First-principles data

compound; theory; remark; result
Pd(111)/WSi₂(101) stack; r²SCAN+rVV10; -; "separation work 4.31 J/m²; shortest nearest-neighbour distance across the interface 2.19 angstrom; contact potential difference Φ(Pd) − Φ(WSi₂) 0.13 eV"
SiTe₂(10-10)/YTaO₄(010) stack; r²SCAN+rVV10; this method failed a lab check: work of separation; separation work 0.28 J/m²
W(110)/ThO₂(111) stack; r²SCAN+rVV10; this method failed a lab check: a work of adhesion's change between two substrates; "ideal work of separation (W_sep) 1.56 J/m²; work of adhesion (limited to the metal's work of cohesion) 1.56 J/m²; contact angle 127 degrees"
Fd-3m LaPt2(100) on Pm-3n V3Sb(100); r²SCAN+rVV10; -; "separation work 3.14 J/m²; shortest nearest-neighbour distance across the interface 2.54 angstrom; contact potential difference Φ(LaPt₂) − Φ(V₃Sb) -0.09 eV"
WB(001)/Sb₂Te₃(0001) stack; r²SCAN+rVV10; this method failed a lab check: work of separation; separation work 0.90 J/m²
Pnma TiSi(110) on P21/c MoO2(10-1); r²SCAN+rVV10; -; "separation work 2.17 J/m²; shortest nearest-neighbour distance across the interface 1.71 angstrom; contact potential difference Φ(TiSi) − Φ(MoO₂) -0.73 eV"
RuAl(110)/Mo₅Si₃(101) stack; r²SCAN+rVV10; -; "ideal work of separation (W_sep) 4.27 J/m²; work of adhesion (limited to the metal's work of cohesion) 4.27 J/m²; contact angle 55 degrees; interfacial spacing d 1.86 angstrom"
Ni(111)/N-ended Ta₂N(−12−11) stack; r²SCAN+rVV10; this method failed its lab check; "ideal work of separation (W_sep) 3.90 J/m²; work of adhesion (limited to the metal's work of cohesion) 3.90 J/m²; contact angle 55 degrees"